Simulation summary

double perovskite GeLa₂MgO₆, C_O defect, 16.7% C-doped; LMBJ; total spin moment ms of the cell: 2 μ_B; largest local magnetic moment (spin contribution): 0.807 μ_B